DFT results

[r²SCAN+rVV10 and r²SCAN] tetragonal ZrOTe (#129): wavenumber of the most intense infrared band = 367 cm-1, integrated intensity of the strongest infrared absorption band = 1396 km/mol, sum of infrared (IR) band intensities = 2484 km/mol, highest longitudinal-optic (LO) polar mode frequency = 605 cm-1
[r²SCAN] tetragonal Tm₂Cu₂In (#127): avg. on-site spring constant k of Tm = 94 N/m, avg. on-site spring constant k of Cu = 74 N/m, avg. on-site spring constant k of In = 70 N/m
[r²SCAN + SOC] cubic RhSn (#198), electrons as charge carriers (remark: The undoped crystal's own electrons and holes change the coefficient by 10 μV/K or more up to 10²¹ per cm³ at 300 K, up to 10²¹ at 600 K and up to 10²¹ at 900 K, and the second set's often at heavier doping and lower temperature too. Those values, of which some even have their sign reversed, hang on the overlap, and on giving electrons and holes the same relaxation time. HSE06 gives these bands no gap): S (300 K, doping 1e+18 cm⁻³) = 31 μV K⁻¹, S (300 K, doping 1e+19 cm⁻³) = 31 μV K⁻¹, S (300 K, doping 1e+20 cm⁻³) = 31 μV K⁻¹, S (300 K, doping 1e+21 cm⁻³) = -6 μV K⁻¹
[r²SCAN] triclinic Sr₃Ge₂B₆O₁₆ (#2), 300 K: median phonon mean free path for heat conduction = 26 nm, median group velocity vg of the heat carriers = 3.2 km/s, median phonon lifetime (heat-carrying modes) = 7.5 ps
[HSE06 + SOC] orthorhombic YBi₃V₄O₁₆ (#21), hole-type charge carriers: S (600 K, doping 1e+18 cm⁻³) = 705 μV K⁻¹, S (600 K, doping 1e+19 cm⁻³) = 507 μV K⁻¹, S (600 K, doping 1e+20 cm⁻³) = 309 μV K⁻¹, S (600 K, doping 1e+21 cm⁻³) = 113 μV K⁻¹
[r²SCAN] orthorhombic Na₄VO₄(OH) (#62): Na a-axis RMS displacement at 298 K = 0.135 angstrom, b-axis RMS displacement of Na at 298 K = 0.134 angstrom, rms displacement of Na along c at 298 K = 0.133 angstrom, V a-axis RMS displacement at 298 K = 0.098 angstrom, b-axis RMS displacement of V at 298 K = 0.081 angstrom, rms displacement of V along c at 298 K = 0.085 angstrom
[r²SCAN] monoclinic Cu₂ZnSiSe₂S₂ (#5): mean phonon frequency ⟨ω⟩ for Cu atoms = 121 cm-1, mean phonon frequency ⟨ω⟩ for Zn atoms = 139 cm-1, mean phonon frequency ⟨ω⟩ for Si atoms = 361 cm-1, mean phonon frequency ⟨ω⟩ for Se atoms = 166 cm-1, mean phonon frequency ⟨ω⟩ for S atoms = 282 cm-1
[r²SCAN] orthorhombic PdPtAuIn (#47): phonon energy ħω below which 50% of the resistivity ρ(77 K) arises = 9.8 meV